{"formula": "2H-I2Pb", "experimental value": "band gap = 2.32 eV (298 K, direct)", "xc": "DD-RSH-CAM with spin-orbit coupling", "computed E_g [eV]": 2.5}
{"formula": "monoclinic BLiO4Si", "sg": "Pc", "xc": "DD-r2SCANH", "computed E_g [eV]": 10.8}